a photodiode's simulation (drift-diffusion, with G0W0's gap and AMSET on r2SCAN's bands) predicts that BaZn$_2$B$_2$O$_6$ in P2$_1$2$_1$2$_1$ (wavelength: 213, thickness: 1000, diameter: 30, bias: 2, gap: G0W0, bands: semilocal) has a quantum efficiency at 213 nm of 0.00 % and a bandwidth-efficiency product of 0.00 GHz.